Simulation summary

Cs2Ag2TiTe4 (cesium silver titanium telluride) (space group C222) by r²SCAN => static k value 9.1
CdZnS2 (cadmium zinc sulfide) (space group Pmn21) by r²SCAN => static k value 9.0
InGa4P5 (indium gallium phosphide) (space group I-4m2) by r²SCAN => static k value 11.8
CaPdH4 (calcium palladium hydride) (space group Immm) by PBEsol => static k value 15.4
zincblende zinc(II) selenide (space group F-43m), +2.25% uniaxial strain along [110], other dimensions held by r²SCAN => static k value 9.8; vs experiment: unstrained ZnSe (cubic, F-43m): static permittivity 9.12 (single crystal, 298 K, constant stress)
ZnMg3S2Te2 (space group C2) by PBEsol => static k value 8.5
BaO2 (space group Immm) by LDA => static k value 11.7; vs experiment: BaO2 (I4/mmm): static permittivity 10.7 (298 K, at 2 MHz)
thortveitite (Sc2Si2O7) (space group C2/m), +3% biaxial strain in the (100) plane, other dimensions held by PBEsol => static k value 11.9